Computed values

DFT-r2SCAN predicts that Si at the (11-24)[1-100] symmetric tilt grain boundary in hcp Ru (substituting for Ru 1.2 Å from the boundary plane, one solute atom per 0.65 nm²) (remark: this method missed its lab check) has a segregation energy from a substitutional site in bulk Ru (negative if bound) of -1.11 eV.